formula; space group; case; theory; average bond length at the dopant site (4 nearest neighbors) [angstrom]; atomic volume change ΔΩ/Ω0 [%]
Sn5CuO6; P4mm; Ga-on-Sn substitution (site 3 of 5), 20% Ga; rev-vdW-DF2; 2.064; -3.022